DFT results

- NbTaNa2O6 (P4/mmm, #123), uniaxial strain ∥ [110]: +3.6%: PET-OMat-S (machine-learned potential) volume per atom 12.9 Å³/atom